DFT results

GGA-PBE gives the (11-20) surface plane of CrNbC<sub>2</sub> [P-6m2, no. 187] (slab thickness = 5.8 Å) (remark: doubtful) an electronic density of states near the Fermi level (within about 0.2 eV) of 0.890 states/eV per atom.
RPBE gives the (10-10) surface plane of hexagonal rhenium diboride [P6<sub>3</sub>/mmc, no. 194] (slab thickness = 10.1 Å) an electronic density of states near the Fermi level (within about 0.2 eV) of 0.281 states/eV per atom.
r2SCAN+rVV10 predicts that CoNiGeSi [P21] has an electronic density of states near the Fermi level (within about 0.2 eV) of 0.442 states/eV per atom.
vdW-DF-C09 gives the (10-10) surface of ReRu [R-3m] (3.9 Å film) an electronic density of states near the Fermi level (within about 0.2 eV) of 1.322 states/eV per atom.